Simulation summary

| Formula | Symmetry | System | measured | Theory | Result |
|---|---|---|---|---|---|
| α-PbO2-type tin(IV) oxide | - | temperature: 300 | SnO2 (tetragonal, P42/mnm): thermal conductivity 51.4 W/(m K) (single crystal, along c, 298 K, laser flash) | DFT-r2SCAN | phonon thermal conductivity along the c axis at 300 K from r2SCAN Boltzmann transport calculations 31.32 W/mK |
| rhombohedral LiTi<sub>6</sub>N<sub>7</sub> | R-3, No. 148 | - | - | DFT-r2SCAN | principal plasma energy ratio ħω_p,mid/ħω_p,max 0.84; flat-surface solar absorptance 44 %; light transmittance τ<sub>v</sub> of a layer of thickness 10 nm under daylight illumination 71 %; Q<sub>LSP</sub> (−ε′/ε″) at 633 nm 0.78; reflectance at 633 nm 50 %; polarised reflectance contrast ΔR at 633 nm 2 points |
| orthorhombic SrSb<sub>2</sub>Te<sub>8</sub>Se<sub>2</sub> | C222<sub>1</sub>, No. 20 | - | - | an independent-particle absorption spectrum (r2SCAN, shifted to HSE06's gap) | Δn(ω→0) in the IPA 0.594; polarization anisotropy of the absorption onset 0.04 eV; independent-particle refractive index in the long-wavelength limit 4.36; ε<sub>∞</sub> (IPA) 19.04; photovoltaic efficiency limit for an absorber thickness of 50 nm 24.0 %; computed optical absorption edge minus bandgap 0.14 eV |
| orthorhombic Cu<sub>2</sub>CdPtO<sub>4</sub> | Cmmm, No. 65 | - | - | r2SCAN+U | ΔH<sub>f</sub> -0.89 eV atom⁻¹ |
| Ni2TiO4 | Fd-3m | - | - | r2SCAN+U+rVV10 | ΔH<sub>f</sub> -2.11 eV atom⁻¹ |
| monoclinic Ho<sub>3</sub>Ni<sub>2</sub>TaO<sub>9</sub> | P2<sub>1</sub>/c, No. 14 | - | - | r2SCAN+U | K<sub>0</sub> 183 GPa |
| trigonal yttrium oxide sulfide | - | temperature: 300, grain: 20 | - | Boltzmann equation in r2SCAN | directionally averaged lattice thermal conductivity κ<sub>L</sub> at 300 K from the r2SCAN phonon BTE 15.85 W/mK; lattice thermal conductivity along the least conductive direction at 300 K (BTE, r2SCAN) 12.54 W/mK; lattice thermal conductivity anisotropy ratio κ<sub>max</sub>/κ<sub>min</sub> at 300 K (BTE, r2SCAN) 1.40; mean relative spectral width of the phonon modes at 300 K from Boltzmann transport theory at the r²SCAN level 1.07 %; proportion of κ<sub>L</sub> due to wave-like phonon tunnelling at 300 K (Boltzmann equation, r2SCAN) 0.78 %; mean phonon thermal conductivity κ<sub>ph</sub> at 300 K and 20 nm grain size calculated with the r2SCAN functional 5.3 W/mK |
| orthorhombic triiron nitride (Fe<sub>3</sub>N) | C222<sub>1</sub>, No. 20 | double counting: fixed, bands: r2scan, kelvin: 600 | - | r2SCAN+DMFT at 600 K with a fixed double counting, paramagnetic, with an assumed rate for phonons | DMFT resistivity at 600 K 106 micro-ohm cm |
| cubic Hg<sub>3</sub>In<sub>2</sub> | I-43d, No. 220 | - | - | DFT-r2SCAN | mean atomic volume 27.8 Å³ per atom |
| ScMgNiGa2Al10 | P4mm | - | - | DFT-r2SCAN | mean atomic volume 16.3 Å³ per atom |
| tetragonal NaPtGa<sub>2</sub>Al<sub>4</sub> | P4/mmm, No. 123 | - | - | DFT-r2SCAN | ΔH<sub>f</sub> -0.47 eV atom⁻¹ |
| rhombohedral Na<sub>2</sub>Sb<sub>5</sub>O<sub>12</sub> | R3, No. 146 | - | - | DFT-r2SCAN | energy width ΔE of the transparent range above the lowest plasmon resonance 1.16 eV; width of the hyperbolic energy window 0.00 eV; CIELAB chroma C*<sub>ab</sub> 8; color coordinate L* 39; a* 4; b* (yellowness/blueness) -7 |